First-principles data

## C₂₂H₁₀Cl₄N₂ (space group P1̄)
r2SCAN+rVV10 results
field gradient Vzz (N): -8.36 ×10²¹ V/m²
field gradient's asymmetry (N): 0.09
quadrupole coupling size (N): 4.13 MHz
highest NQR line (N): 3.20 MHz

## Ba₃LaSn₂O₉ (space group P3̄m1)
DFT (r2SCAN) results
formation energy: -2.58 eV per atom

## Cd₃VCl₈ (space group R3̄m)
r2SCAN+U+rVV10 results
electron density of states mass: 0.41 m_e
effective density of conduction states at 300 K: 6.7e+18 per cm³
distance to the next conduction band of its spin: 0.60 eV
hole mass: 20 m_e
hole density of states mass: 10 m_e
effective density of valence states at 300 K: 8e+20 per cm³

## La₃Y₂Bi₃ (space group P6₃/mcm)
r2SCAN+rVV10 results
field gradient Vzz (La): -5.84 ×10²¹ V/m²
field gradient's asymmetry (La): 0.39
quadrupole coupling size (La): 29.1 MHz
highest NQR line (La): 6.14 MHz
field gradient Vzz (Y): 1.43 ×10²¹ V/m²
field gradient's asymmetry (Y): 0.08

## Zr₃NbFe₈ (space group R3m)
DFT (r2SCAN) results
site moments (Nb): -0.86 μB

## CaPdIn₂ (space group Cmcm)
DFT (r2SCAN) results
shear modulus: 29.5 GPa
Young's modulus: 77.2 GPa
Poisson ratio: 0.31
density: 6.87 g/cm³
hydrostatic bulk modulus: 66.0 GPa
universal anisotropy index: 0.60

## Sc₅RhCu₄ (space group P4/mmm)
DFT (r2SCAN) results
states at the Fermi level per eV per atom of its element (Sc 3d): 0.68
states at the Fermi level per eV per atom of its element (Rh 4d): 0.37
states at the Fermi level per eV per atom of its element (Cu 3d): 0.10

## Tl₃Sr₂BiO₈ (space group R3m)
DFT (r2SCAN) results
electron mass (in the ab plane): 0.72 m_e
electron mass (along c): 0.73 m_e